| Compound | Space group | System | Method | Remark | Result |
|---|---|---|---|---|---|
| α-quartz GeO2 | No. 152 | Hf–F complex (Hf_Ge–F_O), charge state +1 | r²SCAN | - | avg. Bader charge (2 O sites, 1.9 Å from defect center) -1.23 e; q_Bader(O) for one atom 2.0 Å from the defect center -1.24 e; q_Bader(Ge) for one atom 3.1 Å from the defect center 2.56 e; avg. Bader charge (2 O sites, 3.3 Å from defect center) -1.25 e; q_Bader(Ge) for one atom 3.4 Å from the defect center 2.49 e; q_Bader(O) for one atom 3.6 Å from the defect center -1.31 e |
| HfZrO4 (hafnium zirconium oxide) | No. 7 | Sc–Sc complex (Sc_Hf–Sc_Hf), ferroelectric orthorhombic phase with alternating (001) planes of Hf and Zr, q = 0 | r²SCAN | - | q_Bader(O) for one atom 2.9 Å from the defect center -1.32 e; avg. Bader charge (2 O sites, 3.0 Å from defect center) -1.34 e; q_Bader(O) for one atom 3.1 Å from the defect center -1.32 e; q_Bader(Zr) for one atom 3.2 Å from the defect center 2.67 e; q_Bader(O) for one atom 3.7 Å from the defect center -1.33 e; q_Bader(O) for one atom 3.8 Å from the defect center -1.33 e |
| surface-hydroxylated m-HfO2(001) (7.6 OH_br/nm²) | - | surface O atom (bonded to H and 2 Hf, and to Ta of the adsorbate; donating an H bond to O; 0.5 Å below the adsorbate-free surface's top heavy atom) beside the adsorbed product of the step O-H* + Ta(NMe2)5 → O-Ta(NMe2)4* + HNMe2, areal coverage of 0.95 per square nanometer | r2SCAN on r2SCAN+rVV10 geometries | the product may have lower forms | Q_Bader of O (ground state) -1.35 e; QTAIM charge of O in the presence of the core hole, including the hole's charge -0.86 e |
| hydroxyl-terminated hexagonal La2O3(0001) with a surface OH density of 10.0 nm⁻² | - | O atom (bonded to Mo) of intact adsorbed MoO2Cl2, areal coverage of 0.83 per square nanometer | r2SCAN on r2SCAN+rVV10 geometries | one of several forms of this termination; the surface is metastable, as it has a lower form; partly dissociated, with a bond stretched by over 18%; a bond of the surface opens; a little less sure, as it converged slowly | QTAIM charge of O in the presence of the core hole, including the hole's charge -0.57 e; number of electrons gained by the adsorbate on core-hole formation from Bader analysis, which overestimates the charge transfer 0.34 |
| cubic Y2O3 | No. 206 | Si–F complex (Si_Y–F_O), charge 0, on the Y site with 6 O at 2.25 to 2.33 Å, atom: O with 1 Si at 1.71 Å and 3 Y at 2.42 to 2.52 Å, 1.7 Å from the defect | r²SCAN | - | QTAIM atomic charge of O in the ground state -1.59 e; change in O Bader charge relative to the perfect crystal -0.12 e |
| low-quartz SiO2(0001), bare, siloxane-terminated | - | surface O atom (bonded to 2 Si, and to Hf of the adsorbate; level with the adsorbate-free surface's top heavy atom; one of 2 alike) beside the adsorbed product of the step HfCl4 → HfCl3* + Cl*, areal coverage of 0.70 per square nanometer | r2SCAN on r2SCAN+rVV10 geometries | the product may have lower forms | Q_Bader of O (ground state) -1.62 e; QTAIM charge of O in the presence of the core hole, including the hole's charge -0.92 e; range (max − min) of O 1s shifts over like atoms in the initial-state approximation 0.24 eV |
| corundum (Al2O3) | - | Cl–Ca complex (Cl_O–Ca_Al), charge state 0 | r²SCAN | - | avg. Bader charge (2 O sites, 2.2 Å from defect center) -1.62 e; avg. Bader charge (2 O sites, 2.3 Å from defect center) -1.63 e; q_Bader(Al) for one atom 2.4 Å from the defect center 2.49 e; q_Bader(Al) for one atom 2.5 Å from the defect center 2.50 e; q_Bader(O) for one atom 2.7 Å from the defect center -1.67 e; q_Bader(Al) for one atom 3.1 Å from the defect center 2.49 e |
| OH-covered β-Ga2O3(010) (terminal hydroxyl density 5.8 nm⁻², bridging hydroxyl density 5.8 nm⁻²) | - | surface O atom (bonded to H and Ga, and to Si of the adsorbate; donating an H bond to O; 0.2 Å above the adsorbate-free surface's top heavy atom) beside the adsorbed product of the step O-H* + Si2Cl6 → O-Si(SiCl3)Cl2* + HCl (SiCl3 = trichlorosilyl), areal coverage of 0.73 per square nanometer | r2SCAN on r2SCAN+rVV10 geometries | the product may have lower forms | Q_Bader of O (ground state) -1.47 e; QTAIM charge of O in the presence of the core hole, including the hole's charge -0.96 e |
| monoclinic ZrO2 | No. 14 | vacancy–Ta complex (V_O–Ta_Zr), +1 charge state, on the oxygen site with 4 zirconium neighbors between 2.15 and 2.27 Å | r²SCAN | the vacancy's electrons may be shared out unevenly | Bader charge of one O atom 2.9 Å from the defect center (lower value of the 2 types at that distance) -1.35 e; net Bader charge of one oxygen atom located 2.9 Å from the center of the defect, for the higher-valued of 2 kinds of site there -1.27 e; q_Bader(O) for one atom 3.0 Å from the defect center -1.28 e; q_Bader(O) for one atom 3.2 Å from the defect center -1.37 e; Bader charge of one O atom 3.4 Å from the defect center (lower value of the 2 types at that distance) -1.37 e; net Bader charge of one oxygen atom located 3.4 Å from the center of the defect, for the higher-valued of 2 kinds of site there -1.30 e |
| bare wurtzite ZnO(10-10) | - | surface O atom (bonded to Zn, and to W of the adsorbate; 2.0 Å above the adsorbate-free surface's top heavy atom) beside the adsorbed product of the step WF5* → WF4* + F* (earlier: WF6 dissociates at its bond to F), coverage 0.75 per nm² | r2SCAN on r2SCAN+rVV10 geometries | the product may have lower forms; less sure, as electrons probably drifted into a level that the hole pulls down | QTAIM charge of O in the presence of the core hole, including the hole's charge -0.62 e |
| clean, distorted cubic TaN(100) surface | - | O atom (bonded to O, and to Ta of the surface; one of 2 alike) of intact adsorbed O3, areal coverage of 0.65 per square nanometer | r2SCAN on r2SCAN+rVV10 geometries | the thin slab distorts; the surface is metastable, as it has a lower form; at best metastable, as a reacted form is lower | Q_Bader of O (ground state) -0.61 e; QTAIM charge of O in the presence of the core hole, including the hole's charge -0.42 e; number of electrons gained by the adsorbate on core-hole formation from Bader analysis, which overestimates the charge transfer 0.76 |
| bare, unpassivated (100) MgO | - | O atom (bonded to C; O-C 1.15 Å) of intact adsorbed Mo(CO)6, areal coverage of 0.71 per square nanometer | r2SCAN on r2SCAN+rVV10 geometries | a bond of the surface opens | Q_Bader of O (ground state) -1.16 e; QTAIM charge of O in the presence of the core hole, including the hole's charge -0.69 e; number of electrons gained by the adsorbate on core-hole formation from Bader analysis, which overestimates the charge transfer 0.16 |